First-principles data

Calculations on body-centered cubic Nb with DFT (LDA) yield a density of 9.071 g/cm³, a mean distance to the nearest neighbour of 2.806 Å, a lattice constant a of 3.240 Å and a mean distance from the Nb site to its 8 nearest neighbours of 2.806 Å. As measured, it has a density of 8.55 g/cm³ (298 K) and a = 3.307 Å (bcc).
Calculations on thortveitite-type Mn2P2O7 (C2/m) with DFT (LDA) yield a largest spin moment on one atom of 4.365 μB.
With DFT-PBEsol, we obtain for cubic CaO3Ti (No. 221) (lattice fixed to that of PbTiO3) an electron effective mass of 0.56 m_e.
Calculations on α-AlLiO2 with GW (G₀W₀@PBE) yield a computed band gap of 8.9 eV.
Calculations on trigonal GaHSnSr (No. 156) (lattice fixed to that of SrGaGeH) with DFT-PBE yield a lowest optical phonon at the zone centre (negative if imaginary) of 125.1 cm⁻¹.
Calculations on hexagonal CN2Nb2Ta (No. 187) with PET-MAD-S 1.6 (machine-learned potential) yield a formation energy of -1.1 eV/atom.
Calculations on half-Heusler LuNiSb with PBE+U yield a computed band gap of 0.2 eV.
With DFT-PBE, we obtain for orthorhombic O4TiV (No. 47) a lattice constant a of 2.910 Å, a lattice constant b of 6.534 Å, a lattice constant c of 6.543 Å, a density of 4.346 g/cm³, a mean distance to the nearest neighbour of 1.940 Å and a shortest distance from Ti to its first shell of neighbours of 1.937 Å.
With MACE-MPA-0 (machine-learned potential), we obtain for orthorhombic AlAuO6Ti2 (No. 25) a volume of 14 Å³/atom.
With DFT-PBE, we obtain for ZrO2 (P42/nmc) a shear modulus (Hill average) of 46.76 GPa, a Young's modulus (Hill average) of 128.4 GPa, an elastic constant C11 of 338.6 GPa, an elastic constant C12 of 211.4 GPa and an elastic constant C13 of 53.16 GPa. Experimentally, ZrO2 (P42/nmc) has a Young's modulus of 210 GPa (tetragonal, ceramic, Y2O3-stabilised (Y-TZP)). Experimentally, ZrO2 (phase not stated) has a shear modulus of 95 GPa (ceramic, 298 K, dense, CaO-stabilised).
With LDA+SOC, we obtain for trigonal NbS7SeTa3 (No. 156) (remark: doubtful) a density of states within about 0.4 eV of the Fermi level of 0.651 states/eV per atom.
Calculations on cubic Cl6Cs2Ru (No. 225) (+1.5% uniaxial strain parallel to [001]) with DFT-PBEsol yield a density of 3.728 g/cm³, a mean distance to the nearest neighbour of 2.598 Å, a shortest distance from Cs to its first shell of neighbours of 3.558 Å, a longest distance from Cs to its first shell of neighbours of 3.591 Å and a mean transverse strain of -0.462 %.